DFT (r2SCAN) gives Y₂Rh₃Al (space group R3̄m, #166) (remark: metallic, and in good metals electrons carry most of the heat) an electronic thermal conductivity by Wiedemann Franz at 300 K of 37 W/(m K), a bulk over shear modulus of 2.74, a longitudinal sound speed of 5.06 km/s, a transverse sound speed of 2.51 km/s, a mean sound speed of 2.81 km/s, a Debye temperature of 321 K and a minimum lattice thermal conductivity of 0.82 W/(m K).

r2SCAN + SOC gives Ba3V2O8 (space group R-3m) a valence spin splitting of 0.00 meV, a valence spin splitting coefficient α of 0.00 eV Å, a conduction spin splitting of 0.00 meV and a conduction spin splitting coefficient α of 0.00 eV Å.

DFT (r2SCAN) gives BaAcPd₂P₂ (space group P3̄m1, #164) a reflectance (450 nm) of 23 %, a reflectance (550 nm) of 43 %, a reflectance (633 nm) of 43 % and a reflectance (650 nm) of 42 %.

DFT (r2SCAN) predicts that NiIr₃Si₂ (space group P4̄m2, #115) has an interband ε2 (3 eV) of 8.9 and an interband ε2 (5 eV) of 8.3.

DFT (r2SCAN) predicts that BaCaB₂O₅ (space group P2₁/c, #14) has a volume of 13.8 Å³/atom.

DFT (r2SCAN) gives Zn₆Ga₂Al (space group C2/m, #12) a reflectance (450 nm) of 81 %, a reflectance (550 nm) of 80 %, a reflectance (633 nm) of 78 % and a reflectance (650 nm) of 77 %.

DFT (r2SCAN) predicts that NbCuGaAl (space group Pmmm) has a states at the Fermi level per eV per atom of its element (Nb 4d) of 0.55, a states at the Fermi level per eV per atom of its element (Cu 3d) of 0.068, a states at the Fermi level per eV per atom of its element (Ga 4s) of 0.005, a states at the Fermi level per eV per atom of its element (Ga 4p) of 0.10 and a states at the Fermi level per eV per atom of its element (Al 3p) of 0.077.

DFT (r2SCAN) predicts that PrPdAl (space group P6̄2m, #189) has a states at the Fermi level of 0.59 per eV per atom.